First-principles data

Ta$_{8}$Si$_{3}$C in P$\bar{3}$m1, no. 164 / HSE06 / computed band gap: 0.0 eV
In$_{3}$Zn$_{3}$Pt$_{2}$PdZr$_{3}$ in Imm2, no. 44, at 5 GPa / LDA / computed band gap: 0.0 eV
RhPdZnAl in P4mm, +3% uniaxial strain along [110] / HSE06 / computed band gap: 0.0 eV
Ga$_{2}$SSe$_{2}$ in Imm2, no. 44 / HSE06 / computed band gap: 2.4 eV